Simulation summary

1. Cu$_2$CdTiS$_2$Se$_2$ (space group Fmm2, orthorhombic): HSE06 density 4.814 g/cm³, mean distance to the nearest neighbour 2.356 Å, lattice constant a 8.011 Å, lattice constant b 8.003 Å, lattice constant c 10.96 Å, mean distance from the Cd site to its 4 nearest neighbours 2.599 Å